First-principles data

Ag1 Ba2 Zn1 (space group Amm2) by r²SCAN => mean Bader atomic volume of barium 35.1 Å³, mean Bader atomic volume of silver 38.8 Å³, mean Bader atomic volume of zinc 35.1 Å³
Rh3 Te4 (space group C2/m) by r²SCAN => mean Bader atomic volume of rhodium 17.5 Å³, mean Bader atomic volume of tellurium 25.7 Å³
Br4 Cl2 Cr1 Rb2 (space group Cmme) by r2SCAN+U+rVV10 => mean Bader atomic volume of rubidium 27.0 Å³, mean Bader atomic volume of chromium 9.5 Å³, mean Bader atomic volume of bromine 33.4 Å³, mean Bader atomic volume of chlorine 30.5 Å³
As14 Ba3 (space group P21/c) by r2SCAN+rVV10 => mean Bader atomic volume of barium 28.5 Å³, mean Bader atomic volume of arsenic 27.7 Å³
Sc2Pt3Cu4 (space group C2/m) by r²SCAN => mean Bader atomic volume of scandium 9.5 Å³, mean Bader atomic volume of platinum 20.2 Å³, mean Bader atomic volume of copper 12.9 Å³
La4 Ni1 (space group I4/m) by r²SCAN => mean Bader atomic volume of lanthanum 33.2 Å³, mean Bader atomic volume of nickel 26.3 Å³
Au4 Pd3 Sc1 (space group Immm) by r²SCAN => mean Bader atomic volume of scandium 9.8 Å³, mean Bader atomic volume of palladium 16.7 Å³, mean Bader atomic volume of gold 18.2 Å³
Na2 Pa1 Pu1 Te4 (space group P2/m) by r2SCAN+rVV10 => mean Bader atomic volume of sodium 10.1 Å³, mean Bader atomic volume of protactinium 24.2 Å³, mean Bader atomic volume of plutonium 23.8 Å³, mean Bader atomic volume of tellurium 47.6 Å³
Ca1 Ge1 Pt3 (space group P4mm) by r²SCAN => mean Bader atomic volume of calcium 12.9 Å³, mean Bader atomic volume of platinum 21.7 Å³, mean Bader atomic volume of germanium 14.5 Å³
Np2H2SeS (space group P-3m1) by r²SCAN => mean Bader atomic volume of neptunium 19.7 Å³, mean Bader atomic volume of hydrogen 7.0 Å³, mean Bader atomic volume of selenium 27.2 Å³, mean Bader atomic volume of sulfur 23.3 Å³
Bi2 Ca1 Mn2 (space group P-3m1) by r2SCAN+rVV10 => mean Bader atomic volume of calcium 15.4 Å³, mean Bader atomic volume of manganese 17.9 Å³, mean Bader atomic volume of bismuth 43.6 Å³
As2 Ba2 Cr3 O2 (space group I4/mmm) by r²SCAN => mean Bader atomic volume of barium 23.8 Å³, mean Bader atomic volume of chromium 13.5 Å³, mean Bader atomic volume of arsenic 29.1 Å³, mean Bader atomic volume of oxygen 13.1 Å³
Cs2 Hg1 Se4 Tl2 (space group P-1) by r2SCAN+rVV10 => mean Bader atomic volume of cesium 36.5 Å³, mean Bader atomic volume of thallium 34.5 Å³, mean Bader atomic volume of mercury 29.8 Å³, mean Bader atomic volume of selenium 35.1 Å³
Hg1 Mg1 O8 S2 (space group C2/m) by r²SCAN => mean Bader atomic volume of magnesium 4.7 Å³, mean Bader atomic volume of mercury 20.1 Å³, mean Bader atomic volume of sulfur 3.5 Å³, mean Bader atomic volume of oxygen 15.2 Å³
Cu2 Sb1 Te2 (space group P63/mmc) by r2SCAN+rVV10 => mean Bader atomic volume of copper 13.6 Å³, mean Bader atomic volume of antimony 22.7 Å³, mean Bader atomic volume of tellurium 31.5 Å³
AuIrBr4 (space group C2/c) by r2SCAN+rVV10 => mean Bader atomic volume of gold 32.5 Å³, mean Bader atomic volume of iridium 16.4 Å³, mean Bader atomic volume of bromine 31.3 Å³
Pt2AgSn (space group Fm-3m) by r²SCAN => mean Bader atomic volume of platinum 19.1 Å³, mean Bader atomic volume of silver 14.6 Å³, mean Bader atomic volume of tin 15.0 Å³
P3 Rh1 Si3 (space group P1) by r²SCAN => mean Bader atomic volume of rhodium 18.0 Å³, mean Bader atomic volume of silicon 13.5 Å³, mean Bader atomic volume of phosphorus 19.3 Å³
Cu2 Ni1 Si1 (space group I-4m2) by r²SCAN => mean Bader atomic volume of copper 10.6 Å³, mean Bader atomic volume of nickel 11.1 Å³, mean Bader atomic volume of silicon 12.3 Å³
Ag4 Ga2 Mg1 Zn2 (space group C2/m) by r²SCAN => mean Bader atomic volume of magnesium 6.0 Å³, mean Bader atomic volume of silver 19.3 Å³, mean Bader atomic volume of zinc 14.7 Å³, mean Bader atomic volume of gallium 18.2 Å³
Cr4 F11 O1 (space group P2) by r2SCAN+U => mean Bader atomic volume of chromium 7.3 Å³, mean Bader atomic volume of oxygen 13.2 Å³, mean Bader atomic volume of fluorine 12.8 Å³
Bi3 In1 O6 (space group R-3) by r²SCAN => mean Bader atomic volume of bismuth 20.4 Å³, mean Bader atomic volume of indium 11.7 Å³, mean Bader atomic volume of oxygen 15.4 Å³
SbSeCl9 (space group P21/m) by r2SCAN+rVV10 => mean Bader atomic volume of antimony 12.3 Å³, mean Bader atomic volume of selenium 14.6 Å³, mean Bader atomic volume of chlorine 29.8 Å³
Na3 O4 Tc1 (space group P2/c) by r²SCAN => mean Bader atomic volume of sodium 7.8 Å³, mean Bader atomic volume of technetium 10.1 Å³, mean Bader atomic volume of oxygen 14.8 Å³